DFT results

HCOOH* on PhEt-covered Mo(110) (1.7 PhEt nm⁻²), 1.75 nm² cell, PhEt: ethylbenzene by RPBE//rev-vdW-DF2 (remark: the same calculation in rev-vdW-DF2 missed its lab check on clean surfaces; the search may have missed a lower arrangement of the layer; the clean surface's cell may differ in width) => change in adsorption energy relative to the clean surface (positive = weaker binding) 0.25 eV